| compound | space group | system | method | remark | E_surf [J/m2] |
|---|---|---|---|---|---|
| Ga3NiRh2(110) slab | P4/mmm, tetragonal | 8.5 Å film | MACE-MPA-0 (machine-learned potential) | - | 1.06 |
| IrPtNi3Al5 | P4mm | (110) surface, 6.2 Å film | HSEsol | doubtful: it includes the strain energy of another functional's geometry | 1.90 |